Computed values

| formula | symmetry | case | method | calculated bandgap energy [eV] | measured |
|---|---|---|---|---|---|
| P4Sn3 | P-43m | - | DFT-r2SCAN | 1.1 | - |
| ilmenite-type potassium metaantimonate | - | - | DFT-HSE06 | 4.6 | - |
| BeNiO3 | P63/mmc | - | r2SCAN+U | 0.7 | - |
| H5IrLi4 | I4/m | - | DFT-r2SCAN | 0.0 | - |
| O6Pb2Zr | Pbcn | - | DFT-HSE06 | 2.3 | - |
| BiRe4S8Br2 | P-1 | - | DFT-HSE06 | 1.9 | - |
| osmium ditelluride (OsTe2) | Pa-3 | - | QSGW | 0.7 | - |
| InNb4O6 | P4/mmm | - | DFT-r2SCAN | 0.0 | - |
| AlCu3GeS5 | P1 | - | DD-RSH-CAM with spin-orbit coupling | 2.2 | - |
| In6Te5 | R-3m | - | r2SCAN+rVV10 | 0.0 | - |
| Mo3Sc4 | R-3 | - | DFT-r2SCAN | 0.0 | - |
| As2CsKZn2 | P-3m1 | - | DFT-HSE06 | 1.2 | - |
| InSe3Si | R-3 | - | rev-vdW-DF2 | 0.7 | - |
| zinc-blende Ge0.5Si0.5 | F-43m | start: r²SCAN | GW (G0W0 from r2SCAN) | 1.2 | Ge0.5Si0.5 (alloy, amorphous): optical gap 1.43 eV (film, hydrogenated a-Si,Ge:H, about 50 at.% Ge, magnetron sputtered, Tauc plot) |
| KB3Se5 | P21212 | - | DD-r2SCANH with spin-orbit coupling | 3.8 | - |
| LiRuSiV | F-43m | - | DFT-HSE06 | 1.0 | - |